Simulation summary

formula & symmetry & functional & modulus of rigidity (G) [GPa] & elastic modulus (E) [GPa] & expt. \\
\hline
Sr7W4O19 & C2/m & r2SCAN+rVV10 & 60 & 153 & - \\
Ca$_{2}$AuIn$_{8}$ & P4/mmm & r²SCAN & 20 & 52 & - \\
cubic VC & - & r²SCAN & 229 & 555 & shear modulus 157 GPa (298 K), Young's modulus 422 GPa \\
Nd$_{2}$Mn$_{3}$FeSi$_{4}$ & P$\bar{4}$m2 & r²SCAN & 78 & 185 & - \\